First-principles data

1. Pb4SnS5 (Immm), (0 1 0) surface plane, 11.6 Å film: LDA VBM depth below vacuum 4.42 eV